Computed values

We ran HSE06 on a Ga vacancy near the SiO₂ interface on both polar faces of Al₀.₂₅Ga₀.₇₅N (3.9 Å deep in Al₀.₂₅Ga₀.₇₅N from interface 2, the N-polar (0001̄) face of Al₀.₂₅Ga₀.₇₅N in contact with SiO₂, 4-fold N coordinated) (remark: one site in one model; a broken-symmetry spin state; this method missed its lab check) and found that its effective correlation energy U_eff at charge state 0 is 0.56 eV.
When interstitial C near the interface of SiO2 on the polar faces of 4H-SiC (model 3) (4.8 Å into the amorphous SiO2 from interface 1, the Si face, (0001), of 4H-SiC against SiO2, bonded to 1 O + 1 Si at charge +2, bonded to 1 O + 2 Si at charge -2) is calculated with TASK (remark: one site in one model; includes a wider rearrangement of the stack; the defect moves or rebonds away from this site; not converged with the cell's size; its depth differs with its charge; the same calculation in HSE06 missed its lab check), the effective correlation energy U_eff at charge state -1 is -0.08 eV.
We ran TASK on interstitial H near the HfO₂/Si(001) interface (0.1 Å into the amorphous HfO2 from interface 2, the lower (001) face of Si against HfO2, bonded to 1 O at charge +1, bonded to 1 H at charge -1) (remark: one site in one model; its rebonding leaves an atom further out short of a bond; the defect moves or rebonds away from this site; its depth differs with its charge; the same calculation in HSE06 missed its lab check) and found that its effective correlation energy U_eff at charge state 0 is -0.80 eV.
When N on O's site near the interface of amorphous Al2O3 on amorphous InGaZnO4 (0.4 Å into the amorphous Al2O3 from interface 2, at a site bonded to 2 Al + 2 In) is calculated with HSE06 (remark: one site in one model; includes a wider rearrangement of the stack; this method missed its lab check), the effective correlation energy U_eff at charge state +1 is -0.04 eV and the effective correlation energy U_eff at charge state 0 is -0.38 eV.
We ran TASK on an O vacancy near the interface in Hf₀.₅Zr₀.₅O₂/SiO₂/Si(001) (lower Si(001) face, interface 4 with a-SiO₂, site 2.2 Å into the SiO₂, bonded to 2 Si) (remark: one site in one model; a nearby site is lower; a lower state of another sort isn't counted; the same calculation in HSE06 missed its lab check) and found that its effective correlation energy U_eff at charge state +1 is 0.16 eV.
We ran TASK on V_O near the HfO₂/GaAs(110) interface (a-HfO₂, 2.0 Å from interface 1 = upper GaAs(110) surface in contact with HfO₂, 3×Hf coordination) (remark: one site in one model; the same calculation in HSE06 missed its lab check) and found that its effective correlation energy U_eff at charge state 0 is 1.01 eV and its effective correlation energy U_eff at charge state -1 is -0.59 eV.
When P vacancy (V_P) near the heterojunction of pseudomorphic In₀.₅Ga₀.₅As with InP(001) (in InP, 5.2 Å from interface 1, bonded to 4 In atoms) is calculated with TASK (remark: one site in one model; the same calculation in HSE06 missed its lab check), the effective correlation energy U_eff at charge state +2 is -0.47 eV, the effective correlation energy U_eff at charge state +1 is 1.25 eV and the effective correlation energy U_eff at charge state 0 is -0.18 eV.
We ran HSE06 on a near-interfacial V_Si center in a HfSiO₄-on-Si(001) stack (Si side of interface 1 (upper Si(001) face adjoining HfSiO₄), depth 4.6 Å, site with 4 Si neighbors) (remark: one site in one model; a nearby site is lower; a lower state of another sort isn't counted; not converged with the cell's size; this method missed its lab check) and found that its effective correlation energy U_eff at charge state +1 is 0.18 eV, its effective correlation energy U_eff at charge state 0 is 0.78 eV and its effective correlation energy U_eff at charge state -1 is 0.26 eV.
We ran HISS on interstitial O near the SiO₂/Si(111) interface (2.9 Å inward from interface 1 in amorphous SiO₂, bonded to 1 O + 1 Si at q = 0 and to 2 Si at q = -2) (remark: one site in one model; includes a wider rearrangement of the stack; the same calculation in HSE06 missed its lab check) and found that its effective correlation energy U_eff at charge state -1 is -0.73 eV.
When a Si vacancy near the interface of Si3N4 on Si(001) (9.3 Å into the Si from interface 1, at a site bonded to 4 Si) is calculated with r²SCAN (remark: one site in one model; a nearby site is lower; a lower state of another sort isn't counted; the defect moves or rebonds away from this site; the carrier is trapped on other atoms nearby; the same calculation in HSE06 missed its lab check), the effective correlation energy U_eff at charge state -1 is 0.44 eV.
We ran r²SCAN on interstitial O in amorphous InGaZnO4 of low density (4.75 g/cm³) (at a site where it rests at charge 0 as a peroxide ion, with O bonded to Ga at 1.90 Å, In at 2.28 Å, and O bonded to Zn at 2.15 Å, In at 2.25 Å, In at 2.26 Å) (remark: a learned potential made the glass; not checked against measurements, and a related check on crystals missed; a single hole may be bound too weakly; one site in one model; includes a lasting rearrangement of the glass; a lower form of another sort isn't counted) and found that its effective U parameter (correlation energy) is -0.43 eV.
When a Ga vacancy near the interface of HfO2 on GaN(0001) (0.9 Å into the GaN from interface 1, the Ga face, (0001), of GaN against HfO2, at a site bonded to 3 N + 1 O) is calculated with r²SCAN (remark: one site in one model; the same calculation in HSE06 missed its lab check), the effective correlation energy U_eff at charge state -2 is 0.43 eV.
We ran r²SCAN on an O vacancy near the interface of SiO2 on Si0.75Ge0.25(110) strained to Si (2.6 Å into the amorphous SiO2 from interface 2, at a site bonded to 2 Si) (remark: one site in one model; the carrier is trapped on other atoms nearby; its rebonding leaves an atom further out short of a bond; the same calculation in HSE06 missed its lab check) and found that its effective correlation energy U_eff at charge state +1 is -1.22 eV.
When substitutional N on the O site in amorphous Ga-Zn-O (Ga:Zn = 5:1) (3-fold O site, pre-defect bonds to Ga of 1.84/1.88/1.90 Å) is calculated with DD-PBE0 (remark: a learned potential made the glass; not checked against measurements, and a related check on crystals missed; a single hole may be bound too weakly; one site in one model), the effective U parameter (correlation energy) is 0.69 eV.
When self-trapped holes (a peroxide at charge +2) in amorphous Ga-Zn oxide (Ga:Zn = 1:5) (on atoms within a few Å of an O site at the top of the valence band, originally bonded to Zn at 1.90 Å, Zn at 1.98 Å, Zn at 1.98 Å, Zn at 2.01 Å) is calculated with HSE06 (relaxed in HSE06) (remark: a learned potential made the glass; not checked against measurements, and a related check on crystals missed; one site in one model; includes a lasting rearrangement of the glass), the effective U parameter (correlation energy) is -0.65 eV.
When O interstitial near the SiO₂/Si₃N₄ interface (1.5 Å from interface 2 in a-Si₃N₄, bonded to 3 Si for q = +2 and to 2 Si for q = -2) is calculated with r²SCAN (remark: one site in one model; includes a wider rearrangement of the stack; the defect moves or rebonds away from this site; the same calculation in HSE06 missed its lab check), the effective correlation energy U_eff at charge state +1 is 0.33 eV.
We ran r²SCAN on oxygen vacancy near the a-La₂O₃/a-SiO₂ interface (2.4 Å from interface 1 in a-La₂O₃, coordinated by 3 La) (remark: one site in one model; a lower structure may be missing; the same calculation in HSE06 missed its lab check) and found that its effective correlation energy U_eff at charge state +1 is 0.72 eV.
We ran HISS on a near-interface Ga vacancy, SiO₂ on (11̄00) GaN (in GaN, 1.5 Å from interface 2, bonded to 4 N atoms) (remark: one site in one model; the defect moves or rebonds away from this site; the same calculation in HSE06 missed its lab check) and found that its effective correlation energy U_eff at charge state +3 is 1.29 eV, its effective correlation energy U_eff at charge state +2 is -0.15 eV, its effective correlation energy U_eff at charge state +1 is -0.52 eV and its effective correlation energy U_eff at charge state 0 is 1.25 eV.
We ran HISS on O_i near the Al₂O₃/Al₀.₂₅Ga₀.₇₅N(0001) interface (0.9 Å into the amorphous Al2O3 from interface 1, the Ga face, (0001), of Al0.25Ga0.75N against Al2O3, bonded to 3 Al at charge +1, bonded to 3 Al at charge -2) (remark: one site in one model; the defect moves or rebonds away from this site; its depth differs with its charge; the same calculation in HSE06 missed its lab check) and found that its effective correlation energy U_eff at charge state 0 is 2.00 eV.
We ran r²SCAN on hydrogen at an interstitial site near the junction of orthorhombic-phase HfO₂(100) and amorphous Al₂O₃ (distance to interface 1 = 0.2 Å, in a-Al₂O₃, CN(O) = 1 at q = +1, CN(Al) = 2 at q = -1) (remark: one site in one model; the H stays a proton, with its electrons on the stack's own atoms; its depth differs with its charge; the same calculation in HSE06 missed its lab check) and found that its effective correlation energy U_eff at charge state 0 is -2.81 eV.
When N_O near the a-Al₂O₃/a-InGaZn₄O₇ interface (site with 1 Ga, 1 In and 2 Zn neighbors in amorphous InGaZn₄O₇, 6.4 Å away from interface 1) is calculated with HSE06 (remark: one site in one model; includes a wider rearrangement of the stack; not converged with the cell's size; this method missed its lab check), the effective correlation energy U_eff at charge state +3 is 0.02 eV and the effective correlation energy U_eff at charge state +2 is 0.27 eV.
We ran HSE06+D3(BJ) on a Mo vacancy near the interface of amorphous HfO₂ on monolayer MoS₂ (distance 3.1 Å from interface 2 into the MoS₂ monolayer, site bonded to 6 S atoms) (remark: one site in one model; the carrier is trapped on other atoms nearby; not converged with the cell's size; this method missed its lab check) and found that its effective correlation energy U_eff at charge state 0 is -0.37 eV, its effective correlation energy U_eff at charge state -1 is 0.55 eV and its effective correlation energy U_eff at charge state -2 is 0.69 eV.
When O_i point defect near the interface of a-Al₂O₃ on a-SiO₂ (2.7 Å from interface 1 in a-Al₂O₃, coordinated by 1 Al and 1 Si in the 0 charge state and by 3 Al in the -2 charge state) is calculated with HSE06 (remark: one site in one model; includes a wider rearrangement of the stack; the defect moves or rebonds away from this site; not converged with the cell's size; its depth differs with its charge; this method missed its lab check), the effective correlation energy U_eff at charge state -1 is -1.52 eV.
When interstitial O near the interface of HfO2/SiO2 on Si0.5Ge0.5(001) strained to Si (0.1 Å into the amorphous SiO2 from interface 1, the upper (001) face of Si0.5Ge0.5 against SiO2, bonded to 2 Si at charge 0, bonded to 2 Si at charge -2) is calculated with HSE06 (remark: one site in one model; the defect moves or rebonds away from this site; not converged with the cell's size; this method missed its lab check), the effective correlation energy U_eff at charge state -1 is -0.91 eV.